First-principles data

methylated amorphous SiO2 (a model of SiOCH), with 2.8 Si-CH3 and 1.4 OH per nm², reaction [C2H3O2]* + Ru(EtCp)(NC4H4) → EtCp* + [C2H3O2]Ru(NC4H4) (Ru(EtCp)(NC4H4) = (ethylcyclopentadienyl)(pyrrolyl)ruthenium) at a full inhibitor layer of acetic acid (bound by AcOH + OH* → C2H3O2* + H2O; 0.7 per nm²), 1.45 nm² cell, gas at 10 Pa
functional: transition-state theory on ωB97M-V//r²SCAN+rVV10
remark: not checked against measurements; a higher saddle may lie on the way; from a constrained structure, not a true saddle; one patch of a glass that a learned potential made; the by-product is still bonded; the constraint may raise the top; the slab may have a lower form; with estimated vibrations
log10(r_net / s⁻¹) per site at 150 °C, competing reactions neglected: -41.3
log10(r_net / s⁻¹) per site at 250 °C, competing reactions neglected: -33.8
log10(r_net / s⁻¹) per site at 350 °C, competing reactions neglected: -28.7